Computed values

missing O atom near the interface of amorphous Al2O3 with amorphous In3GaZn2O8, 5.1 Å into the amorphous Al2O3 from interface 2, total charge 0, reaction: the O vacancy + H2 → 2 H on its cations / DFT-HSE06 (remark: one path at one site in one model; not checked against measurements) / E_a,fwd: 0.94 eV / E_a,rev: 1.62 eV / reaction energy: -0.68 eV